First-principles data

At the DFT-PBEsol level, Cr4ZnGeC2 [P-6m2] shows a computed bandgap of 0.00 eV.
At the mBJ level, β-SnSe ((010) in-plane biaxial strain of -2%) shows a computed bandgap of 0.20 eV. Experimentally, unstrained SnSe (Pnma) has a band gap of 0.9 eV (approximate).